- nickel monosilicide (Pnma), randomly distributed Hf_Si substitutional defects, concentration 6% on the silicon sublattice, 3.1 per 100 sites overall: LDA on PBEsol geometries (remark: many defects may have changed form on relaxing) DOS at E<sub>F</sub> 0.30 states/(eV atom)
- ditantalum silicide (I4/mcm), freestanding 0.73-nm-thick (110)-oriented thin film, atomic layers: 7, termination: Ta on Si (both surfaces), as-cut outer layer spacing: 0.75 Å: PBEsol + non-self-consistent spin-orbit coupling on rescaled r2SCAN geometries DOS at E<sub>F</sub> 0.559 states/(eV atom)
- tungsten (Im-3m), randomly distributed Ru_W substitutional defects, concentration of 12.0 per 100 host sites: r2SCAN on PBEsol geometries DOS at E<sub>F</sub> 0.66 states/(eV atom)
- Ru<sub>60</sub>Mo<sub>15</sub>N<sub>25</sub> (amorphous), quenched from the melt: r2SCAN on PBEsol geometries (remark: a learned potential made the glass) DOS at E<sub>F</sub> 0.71 states/(eV atom)
- platinum silicide (Pnma), isolated [010] nanowire with a diameter of 1.35 nm, made, 34-atom Pt<sub>17</sub>Si<sub>17</sub> repeat unit: PBEsol + non-self-consistent spin-orbit coupling on rescaled r2SCAN geometries DOS at E<sub>F</sub> 0.464 states/(eV atom)
- titanium disilicide (Fddd), randomly distributed Cl_Si substitutional defects, concentration 18% on the silicon sublattice, 11.9 per 100 sites overall: LDA on PBEsol geometries DOS at E<sub>F</sub> 0.44 states/(eV atom)
- zirconium trialuminide (I4/mmm), isolated [110] nanowire with a diameter of 1.36 nm, made, D0₂₃-type, 48 atoms per period along the axis, Al<sub>36</sub>Zr<sub>12</sub>: PBEsol + non-self-consistent spin-orbit coupling on rescaled r2SCAN geometries (remark: functionals differ widely on its moments; its moments gain little, and may vanish with more k-points; run without spin, though it may be magnetic) DOS at E<sub>F</sub> 0.594 states/(eV atom)
- Al3Sc (Pm-3m), randomly placed Ag atoms on Al sites, 12.0 per 100 lattice sites, or 16% of the Al sites: DFT-PBEsol DOS at E<sub>F</sub> 0.36 states/(eV atom)
- RuAl (Pm-3m), randomly placed Si atoms on Al sites, 11.8 per 100 lattice sites, or 24% of the Al sites: LDA on PBEsol geometries DOS at E<sub>F</sub> 0.70 states/(eV atom)
- amorphous Ru30Si45O25, melt-quenched: DFT-PBEsol (remark: its elements have begun to separate, so it may depend on the cell's size; a learned potential made the glass) DOS at E<sub>F</sub> 0.28 states/(eV atom)
- rhodium metal (Fm-3m), randomly distributed As_Rh substitutional defects, concentration of 2.9 per 100 host sites: r2SCAN on PBEsol geometries DOS at E<sub>F</sub> 1.2 states/(eV atom)
- rhenium (P6<sub>3</sub>/mmc), freestanding 0.67-nm-thick (0001)-oriented thin film, 3-layer slab: PBEsol on rescaled r2SCAN geometries DOS at E<sub>F</sub> 1.31 states/(eV atom)
- Ru<sub>60</sub>W<sub>15</sub>C<sub>25</sub> (amorphous), quenched from the melt: r2SCAN on PBEsol geometries (remark: some light atoms bonded to each other; a learned potential made the glass) DOS at E<sub>F</sub> 0.68 states/(eV atom)
- ditantalum nitride (P-3m1), isolated [0001] nanowire with a diameter of 0.46 nm, made, 6-atom Ta<sub>4</sub>N<sub>2</sub> repeat unit: DFT (r2SCAN) (remark: magnetic here, unlike the bulk, perhaps spuriously; another spin state competes) DOS at E<sub>F</sub> 0.414 states/(eV atom)
- tantalum nitride (Fm-3m), freestanding 1.14-nm-thick (111)-oriented thin film, 9-atomic-layer slab with two Ta-terminated surfaces: RPBE on rescaled r2SCAN geometries DOS at E<sub>F</sub> 0.457 states/(eV atom)
- Ru2Al3 (I4/mmm), free-standing 1.43 nm thick (001) film, 10 atomic layers, both faces Al-terminated and cut 1.26 Å above the next Ru layer: RPBE on rescaled r2SCAN geometries DOS at E<sub>F</sub> 0.215 states/(eV atom)
- dicobalt silicide (Pnma), O atoms randomly occupying interstitial sites, 12.0 for every 100 sites of the host lattice, starting from ferromagnetic order: r2SCAN on PBEsol geometries (remark: any ferromagnetism of this host is weak, and may not be real; this functional tends to overestimate metals' moments) DOS at E<sub>F</sub> 0.46 states/(eV atom)
- vanadium disilicide (P6<sub>2</sub>22), freestanding 1.07-nm-thick (10-11)-oriented thin film, 23 atomic planes, both surfaces truncated at the Si plane 0.60 Å above the next Si plane: RPBE on rescaled r2SCAN geometries (remark: functionals differ widely on its moments) DOS at E<sub>F</sub> 0.699 states/(eV atom)
- Al<sub>3</sub>Ni (Pnma), randomly located aluminum vacancy defects (V_Al), concentration 8% on the aluminum sublattice, 6.2 per 100 sites overall: LDA on PBEsol geometries (remark: the lattice partly rebuilt itself on relaxing; a cell changed shape, which a film might not allow; not fully relaxed) DOS at E<sub>F</sub> 0.31 states/(eV atom)
- purple plague (Fm-3m), isolated [110] nanowire with a diameter of 1.49 nm, made, 41-atom Al<sub>27</sub>Au<sub>14</sub> repeat unit: PBEsol on rescaled r2SCAN geometries (remark: partly reconstructed from the ideal cut) DOS at E<sub>F</sub> 0.393 states/(eV atom)
- aluminum (Fm-3m), randomly distributed F_Al substitutional defects, concentration of 12.0 per 100 host sites: r2SCAN on PBEsol geometries (remark: the lattice partly rebuilt itself on relaxing) DOS at E<sub>F</sub> 0.34 states/(eV atom)
- copper (Fm-3m), randomly distributed Zn_Cu substitutional defects, concentration of 5.8 per 100 host sites: LDA on PBEsol geometries DOS at E<sub>F</sub> 0.29 states/(eV atom)
- silver (Fm-3m), freestanding 0.71-nm-thick (111)-oriented thin film, 3-atomic-layer slab, ordered N adsorption on the top side at a coverage of 6.9 × 10¹⁴ atoms/cm²: PBEsol on rescaled r2SCAN geometries Fermi-level DOS normalized per conductor atom 0.423 states/(eV atom)
- platinum dialuminide (Fm-3m), isolated [110] nanowire with a diameter of 1.46 nm, made, 41-atom Al<sub>27</sub>Pt<sub>14</sub> repeat unit: RPBE on rescaled r2SCAN geometries DOS at E<sub>F</sub> 0.299 states/(eV atom)